First-principles data

Within DFT (LDA), the (100) surface of V3W3Mo (P-1) (9.2 Å film) is found to have a calculated band gap of 0.00 eV.
Within DFT-HSE06, Ca4In2Ga2PN3 (I4mm) is found to have a calculated band gap of 0.00 eV.
Within DFT-HSE06, an ultrathin sheet of 1T-chromium ditelluride (1-layer) is found to have a calculated band gap of 0.00 eV.
The (110) surface of ScZrRuIn (P4mm) (11.4 Å film) was studied in DFT-HSE06, where its calculated band gap equals 0.00 eV.
Within DFT-HSE06, orthorhombic ScInGaAl2N5 (C222_1) is found to have a calculated band gap of 3.46 eV.
Within HSE06@PBE, hafnon (hafnium orthosilicate) is found to have a calculated band gap of 7.48 eV. In experiments on HfSiO4 (amorphous), the band gap is 6.0 eV.
Within DFT-HSE06, the (001) orthorhombic perovskite ScVO3 surface (d_slab = 5.0 Å) is found to have a calculated band gap of 2.50 eV.
tetragonal RuCo2Cu (I-4m2) was studied in DFT-r2SCAN, where its calculated band gap equals 0.00 eV.